Calculated properties

Calculations on CoSc₂Ge₂ [No. 12] with r2SCAN yield a formation energy of -0.76 eV/atom.